CaFe2SiP [I4mm, tetragonal], (100) surface, slab thickness = 3.9 Å by r2SCAN (remark: doubtful: it includes the strain energy of another functional's geometry) → specific surface energy 1.5 J/m^2
Ba2MgAu6Si [R-3m], Ag substituting for Au, 1 in 18 by r2SCAN+SOC → near-Fermi-level density of states (DOS, window half-width ≈ 0.4 eV) 0.396 states/eV per atom
V2CGe [P63/mmc], (11-20) surface, 7.4 Å film by PBEsol → specific surface energy 2.8 J/m^2
FeCoRh2As4 [Cc, monoclinic] by PBEsol → near-Fermi-level density of states (DOS, window half-width ≈ 0.4 eV) 0.470 states/eV per atom, ΔH_mix relative to CoRhAs2 (Pmn21) and FeRhAs2 (Pmn21) -6.455 meV atom⁻¹
CaAg2GeSi [I4mm, tetragonal], neutral Ge_{Si} center, periodic cell with 25 atoms by r2SCAN → near-Fermi-level density of states (DOS, window half-width ≈ 0.4 eV) 0.295 states/eV per atom
Mg6AuGa [I4/mmm, tetragonal] by PBEsol (remark: without LO-TO splitting) → highest Γ-point phonon frequency 256 cm⁻¹
MgSc5Zn4 [P4/mmm, tetragonal], Zr_{Sc} center (site 3 of 3), 1 out of 20 by SevenNet-l3i5 (machine-learned potential) → substitution energy 0.3 eV
ScMn6Sn6 [P6/mmm, hexagonal], Sb_{Sn} center (site 3 of 3), 1 out of 18 by r2SCAN → near-Fermi-level density of states (DOS, window half-width ≈ 0.4 eV) 0.685 states/eV per atom, spin polarization around the Fermi energy -42.42 %, largest local spin magnetic moment μ_spin 3.677 Bohr magnetons
Ge5Si [P2_1, monoclinic], Al_{Ge} center (site 2 of 5), 1 out of 20 by r2SCAN → lattice parameter a 3.954 angstrom, unit-cell parameter b 6.589 angstrom, lattice parameter c 10.51 angstrom, mean dopant-site bond length (CN = 4) 2.444 angstrom, per-atom volume change ΔV/V0 0.525 %
Hf3Zr2C4N [R-3m] by r2SCAN+rVV10 → near-Fermi-level density of states (DOS, window half-width ≈ 0.4 eV) 0.158 states/eV per atom
ScPd4Au3 [I4/mmm], (100) surface, 10.2 Å film by SevenNet-0 (machine-learned potential) → specific surface energy 1.2 J/m^2
MgCd2Cl6 [C2/m, monoclinic], atomically thin sheet, number of layers: 3 by TASK → electron affinity χ 2.6 eV
stannite Cu2HgSnSe4 by HSE06 → theoretical largest energy gap near the Fermi level 0.447 eV, theoretical HOMO-LUMO gap 0.447 eV [measured: band gap = 0.17 eV (stannite, 300 K, direct)]
Mo3S3I [R-3], Se substituting for I, 1 in 4 by r2SCAN-L → near-Fermi-level density of states (DOS, window half-width ≈ 0.4 eV) 0.625 states/eV per atom
BaCa2Mg [P4/mmm], Cu substituting for Mg, 1 in 8 by WC → substitution energy 0.5 eV
RbF2 [I4/mmm, tetragonal] by HSE06 → theoretical VBM–CBM gap 0.0 eV